First-principles data

HISS gives Lu4Al3N7 (R3m, No. 160) an electron effective mass m* of 0.34 m0.
PBEsol+D3 predicts that CsRb2BiF6 (R3, No. 146) has an electron effective mass m* of 2.06 m0.
HSE06 gives RbBeAs (P-6m2, No. 187) an electron effective mass m* of 0.28 m0.
PBEsol gives HfGe5N8 (F-43m, No. 216) an electron effective mass m* of 0.20 m0.
mTASK predicts that BaScSe2F (P4/mmm, No. 123) has an electron effective mass m* of 0.44 m0.
AM05 gives PbAg2SiS3Se (P1, No. 1) an electron effective mass m* of 0.51 m0.
LDA gives Mg3ZnO4 (R-3m, No. 166) an electron effective mass m* of 0.33 m0.
vdW-DF-cx predicts that InB4N5 (Imm2, No. 44) has an electron effective mass m* of 0.50 m0.
PBEsol gives ZnLaLuSiO6 (R3, No. 146) an electron effective mass m* of 0.47 m0.
r²SCAN gives SbGa3Se4TeS (Cm, No. 8) an electron effective mass m* of 0.51 m0.
r²SCAN gives NaPSe2 (R-3m, No. 166) an electron effective mass m* of 0.17 m0.
rVV10 predicts that CuAgWS4 (I222) has an electron effective mass m* of 1.50 m0.
r²SCAN predicts that KNaS2O5 (P21/m, No. 11) has an electron effective mass m* of 1.75 m0.
HSE12s predicts that Rb2KAu3Bi2 (R-3m, No. 166) has an electron effective mass m* of 0.37 m0.
PBEsol predicts that HfZrGe2O8 (I-4m2, No. 119) has an electron effective mass m* of 0.49 m0.
r²SCAN predicts that HfTiN2O (I4mm, No. 107) (remark: doubtful) has an electron effective mass m* of 0.37 m0.
PBEsol gives Ca2BN2Cl (R-3m, No. 166) an electron effective mass m* of 0.44 m0.
PBEsol predicts that MgNa2SnTe4 (I-4) has an electron effective mass m* of 0.67 m0.
r²SCAN predicts that Al2Ga2GeAs2Se (C2, No. 5) has an electron effective mass m* of 0.37 m0.
BLYP predicts that MgPb2SnSe2S2 (P2/m, No. 10) (remark: doubtful) has an electron effective mass m* of 0.17 m0.
r²SCAN+D3(BJ) gives In2AlGaSSe3 (Cm, No. 8) (remark: doubtful) an electron effective mass m* of 0.18 m0.
MGGAC predicts that Cd2ThS4 (Cmmm, No. 65) has an electron effective mass m* of 0.26 m0.
r²SCAN+D3(BJ)-ATM predicts that Sr2SnO2Se2 (C2/m) (remark: doubtful) has an electron effective mass m* of 0.29 m0.
r²SCAN predicts that Ge3S5Se (Cm, No. 8) (remark: doubtful) has an electron effective mass m* of 0.35 m0.